Calculated properties

Q: What does r2SCAN+rVV10 give for PtAl3 in #63?
A: The mean atomic volume is 15 Å³/atom.